formula  space group  case  theory  remark  result
Ca2Pt3Au3Al4  No. 65  -  MS-PBEl  doubtful  density of states within about 0.4 eV of the Fermi level 0.427 states/eV per atom
Hf5ZrGa3O3  No. 8  -  GGA-PBEsol  -  density of states within about 0.4 eV of the Fermi level 0.617 states/eV per atom; highest zone-centre vibration of the computed cell 460.1 cm⁻¹; energy of mixing from Hf2GaO and Zr2GaO in the R3m structure -2.095 meV/atom
NbWMoS6  No. 8  -  GFN1-xTB (tight binding)  -  density of states within about 0.4 eV of the Fermi level 0.583 states/eV per atom
W4Si3Ge5  Imm2  at 5 GPa  HSE06 hybrid DFT  -  density of states within about 0.4 eV of the Fermi level 0.102 states/eV per atom
LaZnSi  P-6m2  -  r2SCAN meta-GGA  -  density of states within about 0.4 eV of the Fermi level 0.608 states/eV per atom
Ca2Mn3AgGe4  No. 21  -  r2SCAN meta-GGA  -  density of states within about 0.4 eV of the Fermi level 0.433 states/eV per atom; spin polarisation near the Fermi level -25.82 %; largest spin moment on one atom 4.061 μB; energy of mixing from CaAg2Ge2 and CaMn2Ge2 in the I4/mmm structure 1.674 meV/atom
CoPt4  No. 139  -  HSE06 hybrid DFT  -  density of states within about 0.4 eV of the Fermi level 0.533 states/eV per atom; spin polarisation near the Fermi level -39.43 %; largest spin moment on one atom 2.445 μB
LaCuGa  Imm2  on the lattice of LaPdGa  r2SCAN meta-GGA  -  density of states within about 0.4 eV of the Fermi level 0.539 states/eV per atom; Drude plasma energy (mean over directions) 2.515 eV; resistivity times mean free path, ρλ (mean over directions) 30.91 10⁻¹⁶ Ω m²
Au2InGaO4  P-6m2  -  MS0  -  density of states within about 0.4 eV of the Fermi level 0.163 states/eV per atom
ordered Ta1.25Nb0.75Pt  No. 107  -  HSE06 hybrid DFT  -  density of states within about 0.4 eV of the Fermi level 0.613 states/eV per atom; shear modulus (Hill average) 74.38 GPa; Young's modulus (Hill average) 201.0 GPa; highest zone-centre vibration of the computed cell 243.1 cm⁻¹; energy of mixing from Nb2Pt and Ta2Pt in the P4/nmm structure -21.24 meV/atom; Poisson's ratio (Hill average) 0.351
Sc8In2AlGa  Imm2  -  GGA-PBEsol  -  density of states within about 0.4 eV of the Fermi level 1.149 states/eV per atom; shear modulus (Hill average) 43.25 GPa; Young's modulus (Hill average) 108.6 GPa; highest zone-centre vibration of the computed cell 278.5 cm⁻¹; energy of mixing from Sc4InAl and Sc4InGa in the P-6m2 structure -1.954 meV/atom; Poisson's ratio (Hill average) 0.256
ZrTi5AgIn  No. 25  -  GGA-PBEsol  -  density of states within about 0.4 eV of the Fermi level 1.166 states/eV per atom; shear modulus (Hill average) 59.34 GPa; Young's modulus (Hill average) 152.8 GPa; highest zone-centre vibration of the computed cell 299.3 cm⁻¹; energy of mixing from Zr6AgIn and Ti6AgIn in the Pm-3 structure 21.40 meV/atom; Poisson's ratio (Hill average) 0.287
Nb4Si3GeSe4  I-42m  -  r2SCAN+D3(BJ)  -  density of states within about 0.4 eV of the Fermi level 0.410 states/eV per atom
Y2GeS  No. 166  -  r2SCAN meta-GGA  -  density of states within about 0.4 eV of the Fermi level 0.241 states/eV per atom; highest zone-centre vibration of the computed cell 243.8 cm⁻¹
V3Mo2  No. 69  -  GGA-PBEsol  -  density of states within about 0.4 eV of the Fermi level 1.031 states/eV per atom; highest zone-centre vibration of the computed cell 295.4 cm⁻¹
Ag2FeBr4  No. 65  -  LAK  -  density of states within about 0.4 eV of the Fermi level 0.354 states/eV per atom; spin polarisation near the Fermi level -99.99 %; largest spin moment on one atom 3.618 μB
Ti3Mo  No. 74  -  r2SCAN+D3(BJ)-ATM+SOC  -  density of states within about 0.4 eV of the Fermi level 1.259 states/eV per atom
Sr4PN3  No. 8  -  HSE06 hybrid DFT  -  density of states within about 0.4 eV of the Fermi level 0.375 states/eV per atom
Mg6NiPtPd4  No. 139  -  DFT-LDA  -  density of states within about 0.4 eV of the Fermi level 0.314 states/eV per atom
K2AuBr4  No. 123  -  GGA-PBEsol  doubtful: a missing or small moment may come from starting with too little spin, or none  density of states within about 0.4 eV of the Fermi level 0.286 states/eV per atom
NbTi5C6  No. 164  -  r2SCAN meta-GGA  -  density of states within about 0.4 eV of the Fermi level 0.203 states/eV per atom
In3Ga2B2Bi7  No. 160  -  r2SCAN meta-GGA  -  density of states within about 0.4 eV of the Fermi level 0.186 states/eV per atom
NbCo2Cu  No. 71  -  HSE06 hybrid DFT  -  density of states within about 0.4 eV of the Fermi level 0.232 states/eV per atom
Sc2ZrTiAu8  I4/mmm  -  HSEsol  -  density of states within about 0.4 eV of the Fermi level 0.232 states/eV per atom; spin polarisation near the Fermi level 1.56 %; largest spin moment on one atom 0.939 μB